formula & system & method & remark & result \\
\hline
SiTe2 & neutral Si-on-Te antisite in a sheet, 36-atom cell & GGA-PBE & - & height between the outermost atoms 3.587 Å; mean outward shift of the defect site's first shell of neighbours -0.127 Å; largest shift of a host atom 0.383 Å \\
HfNBr & neutral missing Br atom (V_Br) in a sheet, periodic cell with 24 atoms & GGA-PBEsol & - & height between the outermost atoms 5.831 Å; mean outward shift of the defect site's first shell of neighbours 0.061 Å; largest shift of a host atom 0.117 Å \\
BiSb3Se6 & neutral missing Se atom (V_Se) (site 1 of 6) in a sheet, periodic cell with 20 atoms & GGA-PBEsol & - & height between the outermost atoms 6.811 Å; mean outward shift of the defect site's first shell of neighbours -0.060 Å; largest shift of a host atom 0.146 Å \\
Bi2Sb2SeTe5 & neutral missing Bi atom (V_Bi) in a sheet, periodic cell with 20 atoms & GGA-PBEsol & - & height between the outermost atoms 7.405 Å; mean outward shift of the defect site's first shell of neighbours -0.016 Å; largest shift of a host atom 1.707 Å \\
GeSb2STe3 & neutral missing Sb atom (V_Sb) (site 2 of 2) in a sheet, periodic cell with 28 atoms & GGA-PBEsol & - & height between the outermost atoms 10.41 Å; mean outward shift of the defect site's first shell of neighbours -0.061 Å; largest shift of a host atom 0.245 Å \\
WSSe & neutral W vacancy in a sheet, 36-atom cell & GGA-PBE & - & height between the outermost atoms 3.291 Å; mean outward shift of the defect site's first shell of neighbours 0.033 Å; largest shift of a host atom 0.116 Å \\
TaWSe4 & Sb incorporated on the Ta sublattice (Sb_Ta) in a sheet, with 25% antimony & GGA-PBE & - & height between the outermost atoms 3.524 Å; mean distance from the doped site to its 6 nearest neighbours 2.752 Å; change in area per atom 2.202 % \\
W2Mo2S5Se3 & I incorporated on the Se sublattice (I_Se) (site 2 of 3) in a sheet, with 11.1% iodine & r²SCAN & - & height between the outermost atoms 3.805 Å; mean distance from the doped site to its 3 nearest neighbours 2.899 Å; change in area per atom 0.612 % \\
GeS & neutral S-on-Ge antisite defect (S_Ge) in a sheet, periodic cell with 32 atoms & GGA-PBE & - & height between the outermost atoms 3.205 Å; mean outward shift of the defect site's first shell of neighbours 0.185 Å; largest shift of a host atom 0.580 Å \\
NbWS2Te2 & Ta substituting for Nb in a sheet, 16.7% Ta & r²SCAN & - & height between the outermost atoms 3.369 Å; mean distance from the doped site to its 6 nearest neighbours 2.620 Å; change in area per atom -0.136 % \\
HfNbSe4 & Br incorporated on the Se sublattice (Br_Se) (next to 1 Hf and 2 Nb) in a sheet, with 4.17% bromine & GGA-PBE & doubtful: the cells may differ in a second way, such as a distortion that only some of them made, so their differences needn't come from the stated change & height between the outermost atoms 3.446 Å; mean distance from the doped site to its 3 nearest neighbours 2.879 Å; change in area per atom 0.762 % \\
MoW2S6 & neutral missing Mo atom (V_Mo) in a sheet, periodic cell with 36 atoms & r²SCAN & - & height between the outermost atoms 3.131 Å; mean outward shift of the defect site's first shell of neighbours 0.073 Å; largest shift of a host atom 0.089 Å \\